Computed values

trigonal Co-Au-Ni-In compound CoAu2NiIn [P3m1]; DFT (PBEsol); magnetic moment per atom 0.29 μB per atom
rhombohedral vanadium(IV) selenide [R3m], lattice fixed to that of TaSe2; HSE06+D3(BJ); magnetic moment per atom 0.35 μB per atom
hexagonal ZrMnGaC (zirconium manganese gallium carbide) [P-6m2], lattice fixed to that of TiMnGaC; TM; magnetic moment per atom 0.28 μB per atom
tetragonal Y-Co-Hg compound Y5CoHg4 [P4/mmm], under an applied pressure of 2 GPa; HSE06 hybrid DFT; magnetic moment per atom 0.07 μB per atom
YInRu2O7 [Imma]; DFT (PBEsol) (remark: not the ground state); magnetic moment per atom 0.19 μB per atom
tetragonal Co-Ag-Al compound CoAg6Al [P4/mmm]; WC; magnetic moment per atom 0.00 μB per atom
tetragonal Hf-Cr-Al compound HfCr4Al3 [P4/mmm]; PBEsol+SOC; magnetic moment per atom 1.22 μB per atom
tetragonal Mn-Pt-Co compound MnPt4Co5 [P4/m]; v2-sregTM; magnetic moment per atom 1.33 μB per atom
MnAu9Cu2 [P4/mmm], at 10 GPa; r2SCAN meta-GGA; magnetic moment per atom 0.38 μB per atom
monoclinic MnPtO4 (manganese platinum oxide) [C2/m]; BEEF-vdW; magnetic moment per atom 0.50 μB per atom
tetragonal Fe-Pt-Ni compound FePt6Ni [P4/mmm], -1% (001) biaxial strain; r2SCAN meta-GGA; magnetic moment per atom 0.78 μB per atom
orthorhombic Nb2WReS8 (niobium tungsten rhenium sulfide) [Pmm2], lattice fixed to that of Nb2WReSe8; HSE06 hybrid DFT; magnetic moment per atom 0.14 μB per atom
tetragonal Cr-Pt-Zn compound CrPt2Zn [P4/mmm]; DFT-LDA; magnetic moment per atom 0.00 μB per atom
monoclinic Ni2Ti3O8 (nickel titanium oxide) [C2/m]; TASK; magnetic moment per atom 0.31 μB per atom
rhombohedral La-Co-Pd compound La3Co7Pd2 [R-3m]; PBEsol+SOC; magnetic moment per atom 0.65 μB per atom
tetragonal Fe-Co-Ni compound Fe4CoNi15 [P4/mmm], uniaxial strain ε = -2% along [110]; r2SCAN meta-GGA; magnetic moment per atom 1.28 μB per atom